Computed values

compound	system	method	remark	result
MFM capacitor at 0 V (ferroelectric: tetragonal P4mm PbZr0.5Ti0.5O3 (001), both electrodes: V (001))	17 cation planes thick, ending in PbO, ordered alloy, bcc V strained to fit the film, single domain, planes counted from the interface that the polarization points away from	r²SCAN+rVV10	not checked against measurements; the electrode is strained by up to 5.3%; an interface reacted	local cation–anion polar displacement normal to the interface at cation plane 7 0.47 Å; local cation–anion polar displacement normal to the interface at cation plane 8 0.35 Å; local cation–anion polar displacement normal to the interface at cation plane 9 0.47 Å; local cation–anion polar displacement normal to the interface at cation plane 10 0.35 Å; local cation–anion polar displacement normal to the interface at cation plane 11 0.47 Å; local cation–anion polar displacement normal to the interface at cation plane 12 0.35 Å
(0001)-oriented wurtzite Zn0.67Mg0.33O between short-circuited aluminum-terminated IrAl(001) electrodes	8 cation planes thick, ordered alloy with zigzag chains of the rarer cation, CsCl-type IrAl strained to fit the film, single domain, planes counted from the interface that the polarization points away from	r²SCAN+rVV10	not checked against measurements; the electrode is strained by up to 6.2%; an interface reacted	local cation–anion polar displacement normal to the interface at cation plane 7 0.61 Å; local cation–anion polar displacement normal to the interface at cation plane 8 0.01 Å
WZ Ga0.67Sc0.33N(0001) between B-terminated TiB2(0001) plates with no voltage across them	8 cation planes thick, ordered alloy with zigzag chains of the rarer cation, AlB2-type TiB2 strained to fit the film, single domain, planes counted from the interface that the polarization points away from	r²SCAN+rVV10	not checked against measurements; the electrode is strained by up to 5.3%; an electrode reconstructed; an interface reacted	local cation–anion polar displacement normal to the interface at cation plane 7 0.60 Å; local cation–anion polar displacement normal to the interface at cation plane 8 0.67 Å
a shorted capacitor of wurtzite Al0.67Sc0.33N (0001) between Ti-ended TiN(111) electrodes	8 cation planes thick, ordered alloy with zigzag chains of the rarer cation, rock-salt TiN strained to fit the film, abrupt single-domain model, polarized from bottom to top, with one added H atom in the layer of cation plane 2 from the bottom, one per 55 Å², neutral cell, planes counted from the interface that the polarization points away from	r²SCAN+rVV10	not checked against measurements; the electrode is strained by up to 5.6%	local cation–anion polar displacement normal to the interface at cation plane 7 0.54 Å; local cation–anion polar displacement normal to the interface at cation plane 8 0.58 Å
Pca2_1 Hf0.5Zr0.5O2(111) ferroelectric capacitor with Pt(111) electrodes under short-circuit boundary conditions	8 cation planes thick, ordered alloy, fcc Pt strained to fit the film, abrupt single-domain model, polarization counted from cubic fluorite, planes counted from the interface that the polarization points away from	r²SCAN+rVV10	not checked against measurements; an electrode reconstructed	local cation–anion polar displacement normal to the interface at cation plane 7 0.17 Å; local cation–anion polar displacement normal to the interface at cation plane 8 0.23 Å